Calculated properties

Li2AgI3 [Cmc21]; GGA-PBEsol; crystallographic density D_x 4.306 g/cm^3; mean nearest-neighbour distance 2.747 Å; cell parameter a 13.49 Å; unit cell dimension b 7.799 Å; c 7.367 Å; average distance from Ag to its 4 nearest neighbors 2.796 Å
trigonal Ru₇TiTa₄ [P3m1, no. 156]; r²SCAN; crystallographic density D_x 13.05 g/cm^3; mean nearest-neighbour distance 2.629 Å; cell parameter a 5.183 Å; c 8.089 Å; average distance from Ti to its 6 nearest neighbors 2.966 Å; average distance from Ta to its 6 nearest neighbors 2.850 Å
monoclinic Ca₄H₃F₅ [Pm, no. 6]; HSE06; crystallographic density D_x 2.912 g/cm^3; mean nearest-neighbour distance 2.303 Å; cell parameter a 5.943 Å; unit cell dimension b 3.573 Å; c 6.937 Å; conventional unit cell angle β 90.14 degrees
monoclinic Si₃Ge₅ [Cm, no. 8]; r²SCAN; crystallographic density D_x 4.291 g/cm^3; mean nearest-neighbour distance 2.402 Å; cell parameter a 14.65 Å; unit cell dimension b 3.925 Å; c 6.798 Å; conventional unit cell angle β 117.6 degrees